Calculated properties

* Ti3La4O12 (0001) in R-3: DFT (r2SCAN) VBM depth below vacuum 5.51 eV